Computed values

We ran DFT-PBEsol on boron-doped wurtzite AlN (8.33% of cation sites) ((0001) thin film under -3% biaxial strain, one quasirandom Al₄₄B₄N₄₈ supercell) (remark: not checked against measurements) and found that its longitudinal bulk acoustic wave velocity along the c axis, open circuit is 11.54 km s⁻¹.
When wurtzite Zn0.67Mg0.33O with Sc on 4.17% of the cation sites and compensating vacancies on 2.08% of the cation sites (stress-free, one quasi-random Zn29Mg16Sc2O48 cell) is calculated with r²SCAN+rVV10 (remark: not checked against measurements), the longitudinal bulk acoustic wave velocity along the c axis, open circuit is 6.52 km s⁻¹.
When wurtzite Al0.75Sc0.25N with B on 12.5% of the cation sites (stress-free, one quasi-random Al30Sc12B6N48 cell) is calculated with DFT-r2SCAN, the longitudinal bulk acoustic wave velocity along the c axis, open circuit is 9.34 km s⁻¹.
We ran DFT-PBEsol on wz-AlN:Zn,Si with 16.7% Zn and 16.7% Si as percentages of all cation sites ((0001) thin film under +3% biaxial strain, one quasirandom Al₃₂Zn₈Si₈N₄₈ supercell) (remark: not checked against measurements) and found that its longitudinal bulk acoustic wave velocity along the c axis, open circuit is 9.40 km s⁻¹.